Relaxed structures from a DFT study of an α-In2Se3-type monolayer of AlGaSeTe2 (Te-Al-Se-Ga-Te from the bottom)

They can include metastable forms, forms that only their symmetry keeps from distorting, and reference structures, such as a clean host or a free molecule. Many lattices were held, and may come from another functional.

A free-standing sheet (1 Al, 1 Ga, 1 Se and 2 Te atoms), relaxed in r2SCAN+rVV10 with the lattice free:
5
Lattice="3.4936 -2.017 0 3.4936 2.017 0 0 0 21" pbc="T T F"
Te 0 0 7.238
Al 2.329 0 8.501
Se 2.329 0 10.81
Ga 4.658 0 12.389
Te 0 0 13.762

A free-standing sheet (1 Al, 1 Ga, 1 Se and 2 Te atoms), relaxed in r2SCAN+rVV10:
5
Lattice="3.4936 -2.017 0 3.4936 2.017 0 0 0 21" pbc="T T F"
Te 5.59 0 7.392
Al 0.932 0 8.83
Se 3.261 0 10.416
Ga 5.59 0 12.265
Te 0.932 0 13.597

A free-standing sheet (1 Al, 1 Ga, 1 Se and 2 Te atoms), relaxed in r2SCAN+rVV10:
5
Lattice="3.4936 -2.017 0 3.4936 2.017 0 0 0 21" pbc="T T F"
Te 1.101 0.01 7.188
Al 3.466 0.009 8.469
Se 2.437 -0.004 10.537
Ga 3.503 -0.008 12.629
Te 5.796 -0.007 13.908

A free-standing sheet (1 Al, 1 Ga, 1 Se and 2 Te atoms), relaxed in r2SCAN+rVV10:
5
Lattice="3.4936 -2.017 0 3.4936 2.017 0 0 0 21" pbc="T T F"
Te 5.127 0.814 7.27
Al 3.963 -1.203 8.651
Se 2.796 0.808 10.142
Ga 2.791 0.799 12.484
Te 5.12 0.8 13.742

A free-standing sheet (1 Al, 1 Ga, 1 Se and 2 Te atoms), relaxed in r2SCAN+rVV10:
5
Lattice="3.4936 -2.017 0 3.4936 2.017 0 0 0 21" pbc="T T F"
Te 6.729 0 7.193
Al 2.073 0 8.455
Se 2.311 0 10.751
Ga 4.944 0 12.365
Te 0.246 0 13.735

A free-standing sheet (1 Al, 1 Ga, 1 Se and 2 Te atoms), relaxed in r2SCAN+rVV10:
5
Lattice="3.4936 -2.017 0 3.4936 2.017 0 0 0 21" pbc="T T F"
Te 2.795 0 7.238
Al 5.124 0 8.499
Se 5.124 0 10.809
Ga 2.795 0 12.393
Te 0.466 0 13.761

A free-standing sheet (1 Al, 1 Ga, 1 Se and 2 Te atoms), relaxed in r2SCAN+rVV10 with the lattice free:
5
Lattice="3.3641 -1.9422 0 3.3641 1.9422 0 0 0 21" pbc="T T F"
Te 5.382 0 7.323
Al 0.897 0 8.821
Se 3.14 0 10.424
Ga 5.382 0 12.267
Te 0.897 0 13.666

A free-standing sheet (1 Al, 1 Ga, 1 Se and 2 Te atoms), relaxed in r2SCAN+rVV10 with the lattice free:
5
Lattice="3.5299 -2.0308 0 3.5477 2.0612 0 0 0 21" pbc="T T F"
Te 2.879 -1.139 7.165
Al 1.693 0.937 8.42
Se 2.392 0.178 10.489
Ga 5.352 -0.96 12.586
Te 4.198 1.055 13.84

A free-standing sheet (1 Al, 1 Ga, 1 Se and 2 Te atoms), relaxed in r2SCAN+rVV10 with the lattice free:
5
Lattice="3.5636 -1.9838 0 3.5636 1.9838 0 0 0 21" pbc="T T F"
Te 6.766 0 7.194
Al 1.99 0 8.453
Se 2.35 0 10.732
Ga 5.18 0 12.38
Te 0.344 0 13.741

A free-standing sheet (1 Al, 1 Ga, 1 Se and 2 Te atoms), relaxed in r2SCAN+rVV10 with the lattice free:
5
Lattice="3.4955 -2.0181 0 3.4955 2.0181 0 0 0 21" pbc="T T F"
Te 2.796 0 7.239
Al 5.127 0 8.499
Se 5.127 0 10.809
Ga 2.796 0 12.393
Te 0.466 0 13.76

A free-standing sheet (1 Al, 1 Ga, 1 Se and 2 Te atoms), relaxed in r2SCAN+rVV10 with the lattice free:
5
Lattice="3.4691 -2.0029 0 3.4691 2.0029 0 0 0 21" pbc="T T F"
Te 5.088 0.801 7.26
Al 3.932 -1.202 8.651
Se 2.775 0.801 10.146
Ga 2.775 0.801 12.486
Te 5.088 0.801 13.757

A free-standing sheet (1 Al, 1 Ga, 1 Se and 2 Te atoms), relaxed in r2SCAN+rVV10 while held at one point of the path of reversal:
5
Lattice="3.4936 -2.017 0 3.4936 2.017 0 0 0 21" pbc="T T F"
Te 5.59 0 7.415
Al 0.932 0 8.759
Se 3.261 0 10.5
Ga 5.59 0 12.24
Te 0.932 0 13.586

A free-standing sheet (1 Al, 1 Ga, 1 Se and 2 Te atoms), relaxed in r2SCAN+rVV10 while held at one point of the path of reversal:
5
Lattice="3.4936 -2.017 0 3.4936 2.017 0 0 0 21" pbc="T T F"
Te 2.818 -1.133 7.147
Al 1.637 0.913 8.429
Se 2.39 0.167 10.485
Ga 5.304 -0.966 12.581
Te 4.155 1.019 13.858

A free-standing sheet (1 Al, 1 Ga, 1 Se and 2 Te atoms), relaxed in r2SCAN with the lattice free:
5
Lattice="3.5108 -2.027 0 3.5108 2.027 0 0 0 21" pbc="T T F"
Te 0 0 7.274
Al 2.341 0 8.527
Se 2.341 0 10.839
Ga 4.681 0 12.423
Te 0 0 13.789

A free-standing sheet (1 Al, 1 Ga, 1 Se and 2 Te atoms), relaxed in r2SCAN:
5
Lattice="3.5108 -2.027 0 3.5108 2.027 0 0 0 21" pbc="T T F"
Te 5.617 0 7.419
Al 0.936 0 8.786
Se 3.277 0 10.435
Ga 5.617 0 12.265
Te 0.936 0 13.596

A free-standing sheet (1 Al, 1 Ga, 1 Se and 2 Te atoms), relaxed in r2SCAN:
5
Lattice="3.5108 -2.027 0 3.5108 2.027 0 0 0 21" pbc="T T F"
Te 1.107 0 7.186
Al 3.481 0 8.458
Se 2.469 -0.001 10.534
Ga 3.511 0 12.639
Te 5.816 0 13.91

A free-standing sheet (1 Al, 1 Ga, 1 Se and 2 Te atoms), relaxed in r2SCAN:
5
Lattice="3.5108 -2.027 0 3.5108 2.027 0 0 0 21" pbc="T T F"
Te 5.154 0.816 7.274
Al 3.985 -1.21 8.646
Se 2.809 0.811 10.141
Ga 2.803 0.804 12.487
Te 5.143 0.805 13.739

A free-standing sheet (1 Al, 1 Ga, 1 Se and 2 Te atoms), relaxed in r2SCAN:
5
Lattice="3.5108 -2.027 0 3.5108 2.027 0 0 0 21" pbc="T T F"
Te 6.761 0 7.196
Al 2.083 0 8.45
Se 2.31 0 10.748
Ga 4.977 0 12.371
Te 0.253 0 13.735

A free-standing sheet (1 Al, 1 Ga, 1 Se and 2 Te atoms), relaxed in r2SCAN:
5
Lattice="3.5108 -2.027 0 3.5108 2.027 0 0 0 21" pbc="T T F"
Te 2.809 0 7.241
Al 5.149 0 8.495
Se 5.149 0 10.806
Ga 2.809 0 12.396
Te 0.468 0 13.757

A free-standing sheet (1 Al, 1 Ga, 1 Se and 2 Te atoms), relaxed in r2SCAN with the lattice free:
5
Lattice="3.3781 -1.9503 0 3.3781 1.9503 0 0 0 21" pbc="T T F"
Te 5.405 0 7.324
Al 0.901 0 8.816
Se 3.153 0 10.419
Ga 5.405 0 12.274
Te 0.901 0 13.667

A free-standing sheet (1 Al, 1 Ga, 1 Se and 2 Te atoms), relaxed in r2SCAN with the lattice free:
5
Lattice="3.5621 -2.0439 0 3.5736 2.0635 0 0 0 21" pbc="T T F"
Te 3.012 -1.097 7.163
Al 1.81 0.986 8.404
Se 2.309 0.135 10.493
Ga 5.343 -1 12.597
Te 4.176 1.022 13.843

A free-standing sheet (1 Al, 1 Ga, 1 Se and 2 Te atoms), relaxed in r2SCAN with the lattice free:
5
Lattice="3.5868 -1.9916 0 3.5868 1.9916 0 0 0 21" pbc="T T F"
Te 6.825 0 7.196
Al 2.017 0 8.445
Se 2.342 0 10.73
Ga 5.213 0 12.388
Te 0.342 0 13.741

A free-standing sheet (1 Al, 1 Ga, 1 Se and 2 Te atoms), relaxed in r2SCAN with the lattice free:
5
Lattice="3.5127 -2.028 0 3.5127 2.028 0 0 0 21" pbc="T T F"
Te 2.81 0 7.242
Al 5.152 0 8.495
Se 5.152 0 10.806
Ga 2.81 0 12.396
Te 0.468 0 13.757

A free-standing sheet (1 Al, 1 Ga, 1 Se and 2 Te atoms), relaxed in r2SCAN with the lattice free:
5
Lattice="3.4849 -2.012 0 3.4849 2.012 0 0 0 21" pbc="T T F"
Te 5.111 0.805 7.264
Al 3.95 -1.207 8.648
Se 2.788 0.805 10.146
Ga 2.788 0.805 12.49
Te 5.111 0.805 13.756

A free-standing sheet (1 Al, 1 Ga, 1 Se and 2 Te atoms), relaxed in r2SCAN while held at one point of the path of reversal:
5
Lattice="3.5108 -2.027 0 3.5108 2.027 0 0 0 21" pbc="T T F"
Te 5.617 0 7.417
Al 0.936 0 8.752
Se 3.277 0 10.5
Ga 5.617 0 12.247
Te 0.936 0 13.585

A free-standing sheet (1 Al, 1 Ga, 1 Se and 2 Te atoms), relaxed in r2SCAN while held at one point of the path of reversal:
5
Lattice="3.5108 -2.027 0 3.5108 2.027 0 0 0 21" pbc="T T F"
Te 2.859 -1.104 7.144
Al 1.672 0.952 8.417
Se 2.36 0.166 10.48
Ga 1.813 1.022 12.596
Te 4.17 0.992 13.865

A free-standing sheet (1 Al, 1 Ga, 1 Se and 2 Te atoms), relaxed in PBEsol with the lattice free:
5
Lattice="3.4786 -2.0084 0 3.4786 2.0084 0 0 0 21" pbc="T T F"
Te 0 0 7.255
Al 2.319 0 8.537
Se 2.319 0 10.862
Ga 4.638 0 12.407
Te 0 0 13.791

A free-standing sheet (1 Al, 1 Ga, 1 Se and 2 Te atoms), relaxed in PBEsol:
5
Lattice="3.4786 -2.0084 0 3.4786 2.0084 0 0 0 21" pbc="T T F"
Te 5.566 0 7.406
Al 0.928 0 8.853
Se 3.247 0 10.417
Ga 5.566 0 12.24
Te 0.928 0 13.584

A free-standing sheet (1 Al, 1 Ga, 1 Se and 2 Te atoms), relaxed in PBEsol:
5
Lattice="3.4786 -2.0084 0 3.4786 2.0084 0 0 0 21" pbc="T T F"
Te 5.103 0.803 7.268
Al 3.942 -1.206 8.662
Se 2.782 0.803 10.12
Ga 2.783 0.804 12.473
Te 5.102 0.804 13.744

A free-standing sheet (1 Al, 1 Ga, 1 Se and 2 Te atoms), relaxed in PBEsol:
5
Lattice="3.4786 -2.0084 0 3.4786 2.0084 0 0 0 21" pbc="T T F"
Te 6.857 0 7.184
Al 2.22 0 8.466
Se 2.319 0 10.788
Ga 4.742 0 12.34
Te 0.095 0 13.722

A free-standing sheet (1 Al, 1 Ga, 1 Se and 2 Te atoms), relaxed in PBEsol:
5
Lattice="3.4786 -2.0084 0 3.4786 2.0084 0 0 0 21" pbc="T T F"
Te 2.783 0 7.233
Al 5.102 0 8.514
Se 5.102 0 10.837
Ga 2.783 0 12.389
Te 0.464 0 13.766

A free-standing sheet (1 Al, 1 Ga, 1 Se and 2 Te atoms), relaxed in PBEsol with the lattice free:
5
Lattice="3.2941 -1.9018 0 3.2941 1.9018 0 0 0 21" pbc="T T F"
Te 5.271 0 7.278
Al 0.878 0 8.859
Se 3.074 0 10.43
Ga 5.271 0 12.192
Te 0.878 0 13.741

A free-standing sheet (1 Al, 1 Ga, 1 Se and 2 Te atoms), relaxed in PBEsol with the lattice free:
5
Lattice="3.4654 -1.9387 0 3.4654 1.9387 0 0 0 21" pbc="T T F"
Te 5.664 0 7.346
Al 1.02 0 8.725
Se 2.739 0 10.484
Ga 5.742 0 12.27
Te 1.007 0 13.676

A free-standing sheet (1 Al, 1 Ga, 1 Se and 2 Te atoms), relaxed in PBEsol with the lattice free:
5
Lattice="3.4826 -2.0107 0 3.4826 2.0107 0 0 0 21" pbc="T T F"
Te 2.786 0 7.235
Al 5.108 0 8.514
Se 5.108 0 10.837
Ga 2.786 0 12.388
Te 0.464 0 13.764

A free-standing sheet (1 Al, 1 Ga, 1 Se and 2 Te atoms), relaxed in PBEsol with the lattice free:
5
Lattice="3.4558 -1.9952 0 3.4558 1.9952 0 0 0 21" pbc="T T F"
Te 5.069 0.798 7.254
Al 3.917 -1.197 8.659
Se 2.765 0.798 10.121
Ga 2.765 0.798 12.473
Te 5.069 0.798 13.756

A free-standing sheet (1 Al, 1 Ga, 1 Se and 2 Te atoms), relaxed in PBEsol while held at one point of the path of reversal:
5
Lattice="3.4786 -2.0084 0 3.4786 2.0084 0 0 0 21" pbc="T T F"
Te 5.566 0 7.4
Al 0.928 0 8.821
Se 3.247 0 10.504
Ga 5.566 0 12.203
Te 0.928 0 13.572

A free-standing sheet (1 Al, 1 Ga, 1 Se and 2 Te atoms), relaxed in PBEsol while held at one point of the path of reversal:
5
Lattice="3.4786 -2.0084 0 3.4786 2.0084 0 0 0 21" pbc="T T F"
Te 3.63 0.047 7.314
Al 5.945 0.049 8.708
Se 1.369 0.018 10.169
Ga 1.485 -0.057 12.519
Te 3.804 -0.056 13.79

A free-standing sheet (1 Al, 1 Ga, 1 Se and 2 Te atoms), relaxed in LDA with the lattice free:
5
Lattice="3.4492 -1.9914 0 3.4492 1.9914 0 0 0 21" pbc="T T F"
Te 0 0 7.273
Al 2.299 0 8.551
Se 2.299 0 10.862
Ga 4.599 0 12.395
Te 0 0 13.771

A free-standing sheet (1 Al, 1 Ga, 1 Se and 2 Te atoms), relaxed in LDA:
5
Lattice="3.4492 -1.9914 0 3.4492 1.9914 0 0 0 21" pbc="T T F"
Te 5.519 0 7.422
Al 0.92 0 8.866
Se 3.219 0 10.422
Ga 5.519 0 12.227
Te 0.92 0 13.563

A free-standing sheet (1 Al, 1 Ga, 1 Se and 2 Te atoms), relaxed in LDA:
5
Lattice="3.4492 -1.9914 0 3.4492 1.9914 0 0 0 21" pbc="T T F"
Te 5.059 0.797 7.288
Al 3.909 -1.195 8.68
Se 2.759 0.796 10.128
Ga 2.76 0.797 12.464
Te 5.059 0.797 13.724

A free-standing sheet (1 Al, 1 Ga, 1 Se and 2 Te atoms), relaxed in LDA:
5
Lattice="3.4492 -1.9914 0 3.4492 1.9914 0 0 0 21" pbc="T T F"
Te 5.825 0 7.353
Al 1.222 0 8.662
Se 2.656 0 10.559
Ga 5.54 0 12.277
Te 0.853 0 13.648

A free-standing sheet (1 Al, 1 Ga, 1 Se and 2 Te atoms), relaxed in LDA:
5
Lattice="3.4492 -1.9914 0 3.4492 1.9914 0 0 0 21" pbc="T T F"
Te 2.759 0 7.252
Al 5.059 0 8.528
Se 5.059 0 10.838
Ga 2.759 0 12.377
Te 0.46 0 13.747

A free-standing sheet (1 Al, 1 Ga, 1 Se and 2 Te atoms), relaxed in LDA with the lattice free:
5
Lattice="3.2708 -1.8884 0 3.2708 1.8884 0 0 0 21" pbc="T T F"
Te 5.233 0 7.298
Al 0.872 0 8.872
Se 3.053 0 10.435
Ga 5.233 0 12.179
Te 0.872 0 13.716

A free-standing sheet (1 Al, 1 Ga, 1 Se and 2 Te atoms), relaxed in LDA with the lattice free:
5
Lattice="3.4369 -1.922 0 3.4369 1.922 0 0 0 21" pbc="T T F"
Te 5.601 0 7.368
Al 0.994 0 8.746
Se 2.728 0 10.481
Ga 5.706 0 12.253
Te 1.01 0 13.651

A free-standing sheet (1 Al, 1 Ga, 1 Se and 2 Te atoms), relaxed in LDA with the lattice free:
5
Lattice="3.453 -1.9936 0 3.453 1.9936 0 0 0 21" pbc="T T F"
Te 2.762 0 7.254
Al 5.064 0 8.528
Se 5.064 0 10.838
Ga 2.762 0 12.376
Te 0.46 0 13.744

A free-standing sheet (1 Al, 1 Ga, 1 Se and 2 Te atoms), relaxed in LDA with the lattice free:
5
Lattice="3.4284 -1.9794 0 3.4284 1.9794 0 0 0 21" pbc="T T F"
Te 5.028 0.792 7.271
Al 3.886 -1.188 8.672
Se 2.743 0.792 10.125
Ga 2.743 0.792 12.46
Te 5.028 0.792 13.731

A free-standing sheet (1 Al, 1 Ga, 1 Se and 2 Te atoms), relaxed in LDA while held at one point of the path of reversal:
5
Lattice="3.4492 -1.9914 0 3.4492 1.9914 0 0 0 21" pbc="T T F"
Te 5.519 0 7.415
Al 0.92 0 8.836
Se 3.219 0 10.504
Ga 5.519 0 12.194
Te 0.92 0 13.55

A free-standing sheet (1 Al, 1 Ga, 1 Se and 2 Te atoms), relaxed in LDA while held at one point of the path of reversal:
5
Lattice="3.4492 -1.9914 0 3.4492 1.9914 0 0 0 21" pbc="T T F"
Te 3.599 0.045 7.331
Al 5.894 0.047 8.722
Se 1.357 0.018 10.174
Ga 1.474 -0.055 12.506
Te 3.773 -0.055 13.766

A free-standing sheet (1 Al, 1 Ga, 1 Se and 2 Te atoms), loosely relaxed in r2SCAN+rVV10:
5
Lattice="3.4936 -2.017 0 3.4936 2.017 0 0 0 21" pbc="T T F"
Te 1.815 -0.802 7.265
Al 4.144 -0.801 8.642
Se 2.979 1.206 10.138
Ga 2.982 1.204 12.479
Te 4.146 -0.813 13.737

A free-standing sheet (4 Al, 4 Ga, 4 Se and 8 Te atoms), loosely relaxed in r2SCAN+rVV10:
20
Lattice="6.9871 -4.034 0 6.9871 4.034 0 0 0 21" pbc="T T F"
Te 2.872 -1.02 7.057
Te 6.298 1.114 7.126
Te 6.306 -3.215 7.312
Te 10.045 -1.055 7.314
Al 5.27 -0.958 8.162
Al 8.605 0.97 8.164
Al 8.697 -3.039 8.411
Al 11.624 -0.04 9.408
Se 5.636 -1.9 10.374
Se 9.24 0.181 10.374
Se 2.254 0.044 10.474
Se 5.676 2.189 10.48
Ga 5.195 -1.171 12.615
Ga 1.778 0.879 12.586
Ga 8.837 0.931 12.616
Ga 5.34 2.783 12.698
Te 7.597 -1.129 13.771
Te 11.148 0.791 13.908
Te 4.089 0.801 13.954
Te 7.679 2.873 13.956
